First-principles data

| Crystal | Space group | Theory | Remark | Top optical phonon [cm⁻¹] |
|---|---|---|---|---|
| Ni₃Zn₃Si | R-3m | PET-OMat-S (machine-learned potential) | without LO-TO splitting | 307 |